Simulation summary

Formula	Symmetry	Method	Remark	Result
trigonal Cd2HgZn3Se6	P3m1	HSE06 hybrid DFT	doubtful: it includes the strain energy of another functional's geometry	ΔE_f -0.71 eV/atom
trigonal CsZnBiF6	P312	DFT-LDA	-	volume per atom 19.7 Å3/atom
Cu4ZrS4	I-42m	r2SCAN+SOC	-	volume per atom 18.3 Å3/atom
orthorhombic ordered Sr0.75Ca0.25Se	Cmmm	PET-OMat-S+D3(BJ) (machine-learned potential)	-	ΔE_f -2.10 eV/atom